splitting of chemisorbed Mo(CH3) into a molybdenum adatom and adsorbed CH3 on Mo(110) by rev-vdW-DF2 (remark: this method puts whole depositions too far uphill) => reaction energy (each species adsorbed separately) -0.47 eV
amorphous Al2O3, reaction Al-O + H2 → Al-H + H-O of one molecule with one Al-O bond, at one 1.83 Å bond picked for a low transition state and for a low product, with the attacked Al bonded to 5 O, and the leaving O to 3 Al at angles of 118° and 148° to the bond by r2SCAN+rVV10 (remark: this method missed its lab check on reaction energies; a learned potential made the glass; other bonds change too; the search is unsure in glasses with a metal; includes a lasting rearrangement of the glass) => reaction energy (from the free gas and the empty glass, negative if favourable) 0.41 eV
CH* → C* + H* on Rh(211) by r2SCAN+rVV10//rev-vdW-DF2 (remark: not checked against measurements; the slab's lower magnetic state isn't used) => reaction energy (each species adsorbed separately) -0.24 eV
surface reaction Ru(CO)5_ads → Ru(CO)4_ads + CO_ads on RuAl(100), Al termination by rev-vdW-DF2 (remark: this method puts whole depositions too far uphill) => reaction energy (each species adsorbed separately) -0.32 eV
SiBr2CH3* → SiBrCH3* + Br* on the Si-terminated Mo3Si(110) surface by RPBE//rev-vdW-DF2 (remark: not checked against measurements) => reaction energy (each species adsorbed separately) -0.04 eV
reaction cyclo[C(CH2CH3)CH2CH2CHCH]* → EtCpH* + H* on Ir(111), EtCpH: 1-ethylcyclopentadiene by rev-vdW-DF2 (remark: not checked against measurements) => reaction energy (each species adsorbed separately) -0.52 eV
bond scission of adsorbed AlH3I that gives AlH2I* and H* on copper (111) by r2SCAN+rVV10//rev-vdW-DF2 (remark: this method puts whole depositions too far uphill; a bond is so stretched that an adsorbate may be little more than its pieces) => reaction energy (each species adsorbed separately) -0.25 eV
clean TiN(100), reaction [C6H6N]* + MoOF4 → F* + [C6H6N]MoOF3* at a full inhibitor layer of aniline (bound by aniline → C6H6N* + ½ H2; 4.5 per nm²), slab cell with a surface area of 1.78 nm² by r2SCAN+rVV10 (remark: not checked against measurements; in the adsorbed product the ligand only bridges to the surface; other bonds change too) => reaction energy (from the separated reactants to the adsorbed products) -2.56 eV